DFT results

* orthorhombic Ag1 Cu2 Ni3 Sn2 (space group Pmm2, #25), +3.6% biaxial strain parallel to (001): PBE lattice parameter a 4.512 Å, unit-cell parameter b 5.926 Å, c-axis length 4.470 Å, calculated density 9.011 g/cc, nearest-neighbor distance averaged over all atoms 2.624 Å, minimum first-shell coordination distance d_min of Cu 2.626 Å